First-principles data

compound	space group	case	lab value	functional	result
RuMo$_{3}$N$_{4}$	P$\bar{6}$m2	-	-	r2SCAN	mass density 9.165 g/cm3; nearest-neighbor distance averaged over all atoms 2.112 angstrom; a 2.858 angstrom; unit-cell edge length c 11.40 angstrom; mean Ru-site bond distance (CN = 6) 2.270 angstrom
ScP2	P6/mmm	-	-	r2SCAN	mass density 3.558 g/cm3; nearest-neighbor distance averaged over all atoms 2.533 angstrom; a 4.049 angstrom; unit-cell edge length c 3.514 angstrom; mean P-site bond distance (CN = 3) 2.338 angstrom
NiRu$_{2}$Ga$_{3}$	P$\bar{3}$m1	-	-	PBEsol	mass density 10.09 g/cm3; nearest-neighbor distance averaged over all atoms 2.528 angstrom; a 4.185 angstrom; unit-cell edge length c 5.103 angstrom; average distance from Ru to its 8 nearest neighbors 2.559 angstrom; average distance from Ni to its 8 nearest neighbors 2.559 angstrom
WNb	Pm-3m	-	-	PBEsol	mass density 13.94 g/cm3; nearest-neighbor distance averaged over all atoms 2.777 angstrom; a 3.207 angstrom; mean Nb-site bond distance (CN = 8) 2.777 angstrom
NbRuRhGa	P4mm	-	-	r2SCAN	mass density 10.38 g/cm3; nearest-neighbor distance averaged over all atoms 2.623 angstrom; a 3.018 angstrom; unit-cell edge length c 6.436 angstrom; mean Ga-site bond distance (CN = 8) 2.606 angstrom
YB$_{6}$	Pm$\bar{3}$m	-	density 3.7 g/cm³, a = 4.102 Å (polycrystal)	r2SCAN	mass density 3.734 g/cm3; nearest-neighbor distance averaged over all atoms 1.824 angstrom; a 4.089 angstrom; mean Y-site bond distance (CN = 24) 3.004 angstrom
LiF	Fm$\bar{3}$m	under uniaxial strain of +1% in the [001] direction	unstrained LiF (rock-salt, Fm-3m): density 2.6 g/cm³	PBEsol	mass density 2.667 g/cm3; nearest-neighbor distance averaged over all atoms 1.998 angstrom; shortest Li–neighbor distance in the first coordination shell 1.998 angstrom; longest Li bond length in the first coordination shell 2.023 angstrom; mean transverse strain ε$_{trans}$ -0.258 %
HfTiC$_{2}$	I4$_{1}$/amd	-	-	PBEsol	mass density 9.347 g/cm3; nearest-neighbor distance averaged over all atoms 2.198 angstrom; a 4.470 angstrom; unit-cell edge length c 8.905 angstrom; mean Ti-site bond distance (CN = 6) 2.219 angstrom
Li$_{3}$P	Fm$\bar{3}$m	-	Li3P (Na3As type, P63/mmc): density 1.43 g/cm³ (298 K)	PBEsol	mass density 1.680 g/cm3; nearest-neighbor distance averaged over all atoms 2.552 angstrom; a 5.894 angstrom; mean P-site bond distance (CN = 8) 2.552 angstrom
antifluorite Mg$_{2}$Sn	Fm$\bar{3}$m	(001) in-plane biaxial strain of -1%	unstrained Mg2Sn (antifluorite, Fm-3m): density 3.6 g/cm³	PBEsol	mass density 3.666 g/cm3; nearest-neighbor distance averaged over all atoms 2.909 angstrom; shortest Mg–neighbor distance in the first coordination shell 2.909 angstrom; longest Mg bond length in the first coordination shell 2.909 angstrom; (001) out-of-plane strain 0.740 %
TiAgGa$_{2}$	P3m1	-	-	r2SCAN	mass density 7.222 g/cm3; nearest-neighbor distance averaged over all atoms 2.809 angstrom; a 2.926 angstrom; unit-cell edge length c 9.154 angstrom; mean Ga-site bond distance (CN = 12) 2.875 angstrom
zinc-blende InP	F-43m	-1.5% uniaxial strain along [001]	unstrained InP (zincblende, F-43m): density 4.8 g/cm³	PBEsol	mass density 4.786 g/cm3; nearest-neighbor distance averaged over all atoms 2.542 angstrom; shortest In–neighbor distance in the first coordination shell 2.542 angstrom; longest In bond length in the first coordination shell 2.542 angstrom; mean transverse strain ε$_{trans}$ 0.544 %
Pb$_{2}$SeS	P4/mmm	-	-	PBEsol	mass density 8.030 g/cm3; nearest-neighbor distance averaged over all atoms 3.006 angstrom; average distance from Se to its 6 nearest neighbors 3.006 angstrom; average distance from S to its 6 nearest neighbors 3.006 angstrom
NbZn$_{2}$	Fd$\bar{3}$m	-	-	PBEsol	mass density 8.571 g/cm3; nearest-neighbor distance averaged over all atoms 2.627 angstrom; a 7.025 angstrom; mean Nb-site bond distance (CN = 16) 2.945 angstrom
TaRhCo2	P4/mmm	-	-	PBEsol	mass density 13.34 g/cm3; nearest-neighbor distance averaged over all atoms 2.598 angstrom; a 3.706 angstrom; unit-cell edge length c 3.641 angstrom; mean Rh-site bond distance (CN = 12) 2.605 angstrom
rock-salt SrS	-	under uniaxial strain of -0.5% in the [001] direction	unstrained SrS (cubic, Fm-3m): density 3.7 g/cm³ (288 K)	PBEsol	mass density 3.753 g/cm3; nearest-neighbor distance averaged over all atoms 2.969 angstrom; shortest Sr–neighbor distance in the first coordination shell 2.969 angstrom; longest Sr bond length in the first coordination shell 2.986 angstrom; mean transverse strain ε$_{trans}$ 0.066 %
Ta$_{2}$RhAl$_{5}$	P4/mmm	-	-	PBEsol	mass density 8.037 g/cm3; nearest-neighbor distance averaged over all atoms 2.717 angstrom; a 3.843 angstrom; unit-cell edge length c 8.391 angstrom; mean Ta-site bond distance (CN = 12) 2.802 angstrom
calcium fluorosilicate (CaSiF₆)	Fm3̄m, No. 225	-	CaSiF6 (phase not stated): density 2.66 g/cm³ (291 K)	r2SCAN	mass density 2.473 g/cm3; nearest-neighbor distance averaged over all atoms 1.763 angstrom; a 7.879 angstrom; mean Si-site bond distance (CN = 6) 1.693 angstrom
xenotime YPO4	I41/amd	-	density 4.307 g/cm³ (xenotime (zircon type), 299 K, X-ray diffraction), a = 6.885, c = 5.982 Å	PBEsol	mass density 4.292 g/cm3; nearest-neighbor distance averaged over all atoms 1.673 angstrom; a 6.883 angstrom; unit-cell edge length c 6.006 angstrom; mean P-site bond distance (CN = 4) 1.549 angstrom
ZrVN	P4/nmm	-	-	PBEsol	mass density 6.922 g/cm3; nearest-neighbor distance averaged over all atoms 2.088 angstrom; a 3.206 angstrom; unit-cell edge length c 7.288 angstrom; mean Zr-site bond distance (CN = 5) 2.266 angstrom
MoB$_{2}$	P6$_{3}$/mmc	-	MoB2 (hexagonal, P6/mmm): density 7.8 g/cm³	PBEsol	mass density 6.930 g/cm3; nearest-neighbor distance averaged over all atoms 1.944 angstrom; a 2.907 angstrom; unit-cell edge length c 7.699 angstrom; mean Mo-site bond distance (CN = 8) 2.303 angstrom
PbSe$_{2}$	P4$_{2}$/mnm	-	-	r2SCAN	mass density 6.515 g/cm3; nearest-neighbor distance averaged over all atoms 2.792 angstrom; a 6.668 angstrom; unit-cell edge length c 4.187 angstrom; mean Se-site bond distance (CN = 3) 2.817 angstrom
L21 YCu$_{2}$In	-	-	a = 6.601 Å (MnCu2Al type)	PBEsol	mass density 7.857 g/cm3; nearest-neighbor distance averaged over all atoms 2.832 angstrom; a 6.539 angstrom; mean Cu-site bond distance (CN = 8) 2.832 angstrom
rock-salt KI	-	-	density 3.13 g/cm³ (cubic, specific gravity), a = 7.06 Å	PBEsol	mass density 3.237 g/cm3; nearest-neighbor distance averaged over all atoms 3.492 angstrom; a 6.984 angstrom; mean K-site bond distance (CN = 6) 3.492 angstrom